Ni₂V (Cmcm)
functional: HSE06
density of states within about 0.4 eV of the Fermi energy: 0.379 states/eV per atom
degree of spin polarisation around E_F: -7.09 %
max. atomic spin moment m_s: 0.598 Bohr magnetons

Al₂TiMg₅ (C222)
functional: r2SCAN
density of states within about 0.4 eV of the Fermi energy: 0.496 states/eV per atom
degree of spin polarisation around E_F: -2.42 %
largest normal-mode wavenumber at the simulation cell's Brillouin-zone center: 300.4 cm⁻¹
max. atomic spin moment m_s: 1.518 Bohr magnetons
mixing enthalpy with respect to I4/mmm Ti₃Al and I4/mmm Mg₃Al: 47.16 meV atom⁻¹

Pd₈Pt₂NbTa (C2/m)
functional: r²SCAN+rVV10
density of states within about 0.4 eV of the Fermi energy: 0.599 states/eV per atom
mixing enthalpy with respect to Cmmm NbPtPd₄ and Cmmm TaPtPd₄: 0.068 meV atom⁻¹

fluorite-type Sn₂Pt
functional: LDA
remark: doubtful
density of states within about 0.4 eV of the Fermi energy: 0.423 states/eV per atom

ordered PtSe₁.₂Te₀.₈ (P3m1), at 1.5 GPa
functional: rVV10
density of states within about 0.4 eV of the Fermi energy: 0.359 states/eV per atom

MgAgSeSO6 (Cm)
functional: HSE06
density of states within about 0.4 eV of the Fermi energy: 0.184 states/eV per atom

Cu₄Zr₆TiSc (I4mm), +2.4% biaxial strain in the (001) plane
functional: HSEsol
density of states within about 0.4 eV of the Fermi energy: 0.493 states/eV per atom
strain energy: 9.951 meV atom⁻¹
mean biaxial stress (tension positive): 3.582 GPa

GaZnYLa (Imm2)
functional: PBEsol
density of states within about 0.4 eV of the Fermi energy: 0.793 states/eV per atom
largest normal-mode wavenumber at the simulation cell's Brillouin-zone center: 163.7 cm⁻¹

Sn₂NbBa₃O₉ (P3̄m1)
functional: r²SCAN-L
density of states within about 0.4 eV of the Fermi energy: 0.283 states/eV per atom

Sn₂TaZrS₄Se₄ (C2/m)
functional: HSE06
density of states within about 0.4 eV of the Fermi energy: 0.184 states/eV per atom

4Hb-TaS2 (P63/mmc)
functional: LDA
density of states within about 0.4 eV of the Fermi energy: 0.508 states/eV per atom

Ni₄Nb₄SiGe₃ (I4mm), +1.5% uniaxial strain along [110]
functional: optB88-vdW
density of states within about 0.4 eV of the Fermi energy: 0.729 states/eV per atom

Ir3Te8 (R-3)
functional: PBEsol
density of states within about 0.4 eV of the Fermi energy: 0.333 states/eV per atom
arithmetic mean of the Voigt and Reuss shear moduli: 56.08 GPa
Hill-averaged Young's modulus: 136.1 GPa
C11: 145.6 GPa
C12: 42.41 GPa
C13: 47.71 GPa

antiperovskite Sc₃CSn
functional: PBEsol
density of states within about 0.4 eV of the Fermi energy: 0.457 states/eV per atom
arithmetic mean of the Voigt and Reuss shear moduli: 87.66 GPa
Hill-averaged Young's modulus: 207.5 GPa
C11: 242.6 GPa
C12: 42.75 GPa
C44: 80.32 GPa

Pd₂NiIr₃Sc₆ (Cmmm)
functional: TM
density of states within about 0.4 eV of the Fermi energy: 0.542 states/eV per atom
mixing enthalpy with respect to P4/mmm Sc₂IrPd and P4/mmm Sc₂IrNi: 7.214 meV atom⁻¹

AlPd₃ (R3̄m)
functional: LDA
density of states within about 0.4 eV of the Fermi energy: 0.748 states/eV per atom

GaAlNb₂Zr₂ (Cmcm)
functional: r²SCAN+SOC
density of states within about 0.4 eV of the Fermi energy: 0.764 states/eV per atom

PdC₂ (Pa3̄)
functional: PBEsol
density of states within about 0.4 eV of the Fermi energy: 0.322 states/eV per atom

Au₅Cr (Cmmm), -2.25% biaxial strain in the (001) plane, other dimensions held
functional: r²SCAN-L
density of states within about 0.4 eV of the Fermi energy: 0.343 states/eV per atom
max. atomic spin moment m_s: 3.762 Bohr magnetons

Bi₃Sn₂Zn₂As (C2)
functional: optB88-vdW
density of states within about 0.4 eV of the Fermi energy: 0.127 states/eV per atom

Al₄RhCu₃ (Im3̄m)
functional: HSE06
density of states within about 0.4 eV of the Fermi energy: 0.183 states/eV per atom
largest normal-mode wavenumber at the simulation cell's Brillouin-zone center: 327.9 cm⁻¹

Al₉Sc₂Zr (P3̄m1)
functional: MS-B86bl
density of states within about 0.4 eV of the Fermi energy: 0.338 states/eV per atom

HgRu₃SiGe (I4/mmm)
functional: HSE06
density of states within about 0.4 eV of the Fermi energy: 0.389 states/eV per atom
arithmetic mean of the Voigt and Reuss shear moduli: 78.46 GPa
Hill-averaged Young's modulus: 210.2 GPa
C11: 347.4 GPa
C12: 210.3 GPa
C13: 134.4 GPa

AlRuMo₆C₄ (P6̄m2), on the lattice of Ti6RuAlC4
functional: rev-vdW-DF2
density of states within about 0.4 eV of the Fermi energy: 0.677 states/eV per atom

PdInAu (F4̄3m)
functional: OFR2
density of states within about 0.4 eV of the Fermi energy: 0.446 states/eV per atom

HfNb2Rh6Zn3 (Immm)
functional: WC
density of states within about 0.4 eV of the Fermi energy: 0.610 states/eV per atom

NiCo₃Ta₂ (R3̄m)
functional: PBEsol
density of states within about 0.4 eV of the Fermi energy: 1.343 states/eV per atom
arithmetic mean of the Voigt and Reuss shear moduli: 135.9 GPa
Hill-averaged Young's modulus: 349.1 GPa
largest normal-mode wavenumber at the simulation cell's Brillouin-zone center: 391.8 cm⁻¹
Poisson's ratio (Hill): 0.284
v_L (polycrystal): 5.784 km s⁻¹

In2Ga3Ge (Pm)
functional: HSE06
density of states within about 0.4 eV of the Fermi energy: 0.369 states/eV per atom

Pd₉Fe₂Hf (P3̄m1)
functional: HSE06
remark: not the ground state
density of states within about 0.4 eV of the Fermi energy: 0.318 states/eV per atom
degree of spin polarisation around E_F: -10.61 %
max. atomic spin moment m_s: 3.919 Bohr magnetons
mixing enthalpy with respect to Pm3̄m FePd₃ and Pm3̄m HfPd₃: 0.748 meV atom⁻¹

Mo₄CaBaO₈ (Amm2), +2.4% uniaxial strain along [001]
functional: HISS+SOC
density of states within about 0.4 eV of the Fermi energy: 0.200 states/eV per atom

cubic NiSrO₃
functional: HSE12s
density of states within about 0.4 eV of the Fermi energy: 0.208 states/eV per atom
max. atomic spin moment m_s: 1.312 Bohr magnetons

Bi₆La₃SbAs₂ (C2/m), +0.5% biaxial strain in the (010) plane
functional: r2SCAN
density of states within about 0.4 eV of the Fermi energy: 0.552 states/eV per atom
strain energy: 0.519 meV atom⁻¹
mean biaxial stress (tension positive): 0.555 GPa